Calculated properties

1. low-density a-InGaZnO$_{4}$ (ρ = 5.53 g/cm³), Zn atom (bonded to 4 O; 2.46 Å from the defect) at interstitial H (charge -1; as a hydroxyl; nearest metals Zn at 2.4 Å, Zn at 2.5 Å, Zn at 2.7 Å, In at 3.2 Å and Ga at 3.3 Å): LAK on r2SCAN geometries (remark: such values missed their lab check; a learned potential made the glass; it may ionize in a larger cell; metals trap two of the electrons, and in HSE06 such forms are almost never as stable as charge +1; includes a lasting rearrangement of the glass) ⁶⁷Zn NQCC (C_Q) 38.8 MHz